{"compound": "orthorhombic Al2RhZr", "space_group": "Cmcm", "method": "r2SCAN meta-GGA", "average energy of a set of vacancies [eV]": 2.22}
{"compound": "orthorhombic Al5GeTi2", "space_group": "Cmmm", "method": "r2SCAN meta-GGA", "average energy of a set of vacancies [eV]": 1.74}